Computed values

Zr3Mo2 (R-3m) by PBEsol+DMFT -> maximum PM-phase persistent d-shell moment 0.088 μ_B, largest unscreened (instantaneous) d-shell local moment 1.756 μ_B, QP mass enhancement 1.046
CoFe2 (No. 139), under an applied pressure of 8 GPa by PBEsol+DMFT -> maximum PM-phase persistent d-shell moment 1.999 μ_B, largest unscreened (instantaneous) d-shell local moment 2.455 μ_B
MnNi4Pt (No. 65), +1.5% uniaxial strain parallel to [100] by PBEsol+DMFT -> maximum PM-phase persistent d-shell moment 3.706 μ_B, largest unscreened (instantaneous) d-shell local moment 3.844 μ_B
Ta3Ti2 (No. 166) by PBEsol+DMFT -> maximum PM-phase persistent d-shell moment 0.258 μ_B, largest unscreened (instantaneous) d-shell local moment 1.637 μ_B, QP mass enhancement 1.116
Ag2Au3Ni3 (No. 42) by PBEsol+DMFT -> maximum PM-phase persistent d-shell moment 0.488 μ_B, largest unscreened (instantaneous) d-shell local moment 1.006 μ_B, QP mass enhancement 2.871
CrCuTe4 (No. 10), (100) plane strained biaxially by +3%, remaining dimensions unchanged by PBEsol+DMFT -> maximum PM-phase persistent d-shell moment 3.492 μ_B, largest unscreened (instantaneous) d-shell local moment 3.692 μ_B
Mn2CoIn (F-43m), -1% biaxial strain in the (111) plane by PBEsol+DMFT (remark: not the ground state) -> maximum PM-phase persistent d-shell moment 3.555 μ_B, largest unscreened (instantaneous) d-shell local moment 3.713 μ_B
Ir2VZn (No. 123), biaxially strained by -1% in the (001) plane by PBEsol+DMFT -> maximum PM-phase persistent d-shell moment 0.250 μ_B, largest unscreened (instantaneous) d-shell local moment 1.801 μ_B, QP mass enhancement 1.182
MnO3Sr2 (No. 71), -1% uniaxial strain parallel to [010] by PBEsol+DMFT -> maximum PM-phase persistent d-shell moment 4.523 μ_B, largest unscreened (instantaneous) d-shell local moment 4.573 μ_B
As2BaNiRu (No. 119) by PBEsol+DMFT -> maximum PM-phase persistent d-shell moment 0.154 μ_B, largest unscreened (instantaneous) d-shell local moment 1.496 μ_B, QP mass enhancement 1.204
Ag3Mg2Nb (No. 123), keeping the Mg2NbPd3 lattice by PBEsol+DMFT -> maximum PM-phase persistent d-shell moment 0.149 μ_B, largest unscreened (instantaneous) d-shell local moment 1.800 μ_B, QP mass enhancement 1.095
Ni2SiZr2 (No. 71) by PBEsol+DMFT -> maximum PM-phase persistent d-shell moment 0.035 μ_B, largest unscreened (instantaneous) d-shell local moment 1.025 μ_B, QP mass enhancement 1.070
AgTiZn (No. 187) by PBEsol+DMFT -> maximum PM-phase persistent d-shell moment 0.292 μ_B, largest unscreened (instantaneous) d-shell local moment 1.751 μ_B, QP mass enhancement 1.250
HgNiPt4 (No. 123) by PBEsol+DMFT -> maximum PM-phase persistent d-shell moment 0.398 μ_B, largest unscreened (instantaneous) d-shell local moment 1.051 μ_B, QP mass enhancement 1.373
ordered ZrW0.5Mo1.5 (No. 166) by PBEsol+DMFT -> maximum PM-phase persistent d-shell moment 0.042 μ_B, largest unscreened (instantaneous) d-shell local moment 1.768 μ_B, QP mass enhancement 1.050
As2MoTa (No. 44) by PBEsol+DMFT -> maximum PM-phase persistent d-shell moment 0.000 μ_B, largest unscreened (instantaneous) d-shell local moment 1.755 μ_B, QP mass enhancement 1.060
Cr3IrZr2 (No. 166), keeping the Zr2V3Ir lattice by PBEsol+DMFT -> maximum PM-phase persistent d-shell moment 0.931 μ_B, largest unscreened (instantaneous) d-shell local moment 2.342 μ_B, QP mass enhancement 1.732
cubic perovskite BaNbO3, under an applied pressure of 5 GPa by PBEsol+DMFT -> maximum PM-phase persistent d-shell moment 0.162 μ_B, largest unscreened (instantaneous) d-shell local moment 1.484 μ_B, QP mass enhancement 1.219
cobalt mononitride (CoN) (No. 216), under an applied pressure of 6 GPa by PBEsol+DMFT -> maximum PM-phase persistent d-shell moment 0.259 μ_B, largest unscreened (instantaneous) d-shell local moment 1.624 μ_B, QP mass enhancement 1.425
LiMoOsAl (F-43m) by PBEsol+DMFT -> maximum PM-phase persistent d-shell moment 0.000 μ_B, largest unscreened (instantaneous) d-shell local moment 1.746 μ_B, QP mass enhancement 1.059
CaNi2GaSi (I4mm) by PBEsol+DMFT -> maximum PM-phase persistent d-shell moment 0.070 μ_B, largest unscreened (instantaneous) d-shell local moment 0.971 μ_B, QP mass enhancement 1.189
LaFeMnSi2 (I-4m2) by PBEsol+DMFT -> maximum PM-phase persistent d-shell moment 2.526 μ_B, largest unscreened (instantaneous) d-shell local moment 2.973 μ_B
LiNbO2 (P63/mmc), +1% biaxial strain in the (10-10) plane by PBEsol+DMFT -> maximum PM-phase persistent d-shell moment 0.065 μ_B, largest unscreened (instantaneous) d-shell local moment 1.512 μ_B
hexagonal molybdenum ditelluride, -1.5% uniaxial strain parallel to [1-100] by PBEsol+DMFT -> maximum PM-phase persistent d-shell moment 0.000 μ_B, largest unscreened (instantaneous) d-shell local moment 1.782 μ_B